formula & space group & case & theory & remark & result \\
\hline
CaFeNiSi2 & I-4m2 & (100) surface, 9.7 Å film & GGA-PBEsol & - & mean density of states in a window of roughly ±0.2 eV centred on EF 0.686 states/eV per atom; spin polarization ratio near the Fermi energy -5.87 %; maximum local spin moment 1.816 Bohr magnetons \\
(110) tetragonal MoRh2Al surface & P4/mmm & d_slab = 9.9 Å & r²SCAN & - & mean density of states in a window of roughly ±0.2 eV centred on EF 0.725 states/eV per atom \\
Sr2Cu & I4/mmm & (110) surface, 8.0 Å film & mBEEF & - & mean density of states in a window of roughly ±0.2 eV centred on EF 0.987 states/eV per atom \\
(11-20) rhombohedral ScVO3 surface & R-3 & d_slab = 5.1 Å & r²SCAN & - & mean density of states in a window of roughly ±0.2 eV centred on EF 0.209 states/eV per atom; spin polarization ratio near the Fermi energy 100 %; maximum local spin moment 1.893 Bohr magnetons \\
(001) tetragonal LiUN2 surface & I41/amd & d_slab = 8.3 Å & TASK & - & mean density of states in a window of roughly ±0.2 eV centred on EF 0.456 states/eV per atom; spin polarization ratio near the Fermi energy 100 %; maximum local spin moment 1.198 Bohr magnetons \\
(010) monoclinic Sr3PdCu surface & P21/m & d_slab = 8.3 Å & r²SCAN & - & mean density of states in a window of roughly ±0.2 eV centred on EF 0.565 states/eV per atom \\
FeCo4Ni4 & I4/mmm & (001) surface, 3.5 Å film & r²SCAN+rVV10 & doubtful & mean density of states in a window of roughly ±0.2 eV centred on EF 0.746 states/eV per atom; spin polarization ratio near the Fermi energy -81.70 % \\
(100) tetragonal Mg4Rh3Cu surface & I4/mmm & d_slab = 6.6 Å & r²SCAN & - & mean density of states in a window of roughly ±0.2 eV centred on EF 0.516 states/eV per atom \\
(100) tetragonal Ta2Ni3 surface & P4/nmm & d_slab = 4.7 Å & HSE & - & mean density of states in a window of roughly ±0.2 eV centred on EF 0.688 states/eV per atom \\
Ti5Ru4Rh & P4/mmm & (110) surface, 4.3 Å film & HSE12 & - & mean density of states in a window of roughly ±0.2 eV centred on EF 0.457 states/eV per atom \\
tetragonal PtCu4 & I4/mmm & - & r²SCAN & - & mean density of states in a window of roughly ±0.2 eV centred on EF 0.311 states/eV per atom \\
SrPtGa3 & Cmcm & (100) surface, 12.6 Å film & rev-vdW-DF2 & doubtful & mean density of states in a window of roughly ±0.2 eV centred on EF 0.385 states/eV per atom \\
(110) tetragonal FeRhPd surface & P4/nmm & d_slab = 5.7 Å & GGA-PBEsol & - & mean density of states in a window of roughly ±0.2 eV centred on EF 1.190 states/eV per atom; spin polarization ratio near the Fermi energy -8.03 %; maximum local spin moment 3.044 Bohr magnetons \\
Hf2NbMoC4 & R3m & (11-20) surface, 4.8 Å film & HSE & - & mean density of states in a window of roughly ±0.2 eV centred on EF 0.222 states/eV per atom \\
(110) tetragonal Cu4As surface & I4/m & d_slab = 12.3 Å & N12 & - & mean density of states in a window of roughly ±0.2 eV centred on EF 0.262 states/eV per atom \\
FeCo2Pt & - & (100) film, about 7 Å thick & v2-sregTM & - & mean density of states in a window of roughly ±0.2 eV centred on EF 0.854 states/eV per atom; spin polarization ratio near the Fermi energy -57.22 %; maximum local spin moment 3.041 Bohr magnetons \\
(110) orthorhombic Ge3C2 surface & Imm2 & d_slab = 4.9 Å & DFT-LDA & - & mean density of states in a window of roughly ±0.2 eV centred on EF 0.337 states/eV per atom \\
Ta6W5Ru & Immm & (001) surface, 20.3 Å film & GGA-PBEsol & doubtful & mean density of states in a window of roughly ±0.2 eV centred on EF 0.610 states/eV per atom \\
(100) tetragonal SrAuZn2Sn surface & I4mm & d_slab = 6.7 Å & HSE & - & mean density of states in a window of roughly ±0.2 eV centred on EF 0.419 states/eV per atom \\
Sb3Te2 & R-3m & - & SCAN+rVV10 & - & mean density of states in a window of roughly ±0.2 eV centred on EF 0.522 states/eV per atom \\
(101) tetragonal Zr3NbPd2 surface & P4/mmm & d_slab = 12.7 Å & BEEF-vdW & - & mean density of states in a window of roughly ±0.2 eV centred on EF 1.220 states/eV per atom \\
monoclinic SrPt2InSb & P21/m & - & GGA-PBEsol & - & mean density of states in a window of roughly ±0.2 eV centred on EF 0.514 states/eV per atom \\
TiNbPdZn & P4mm & (110) surface, 5.9 Å film & MVS & - & mean density of states in a window of roughly ±0.2 eV centred on EF 0.819 states/eV per atom \\
FeCo6Ga3 & P21/m & (010) surface, 4.0 Å film & vdW-DF-cx & - & mean density of states in a window of roughly ±0.2 eV centred on EF 1.229 states/eV per atom; spin polarization ratio near the Fermi energy -57.20 %; maximum local spin moment 2.740 Bohr magnetons \\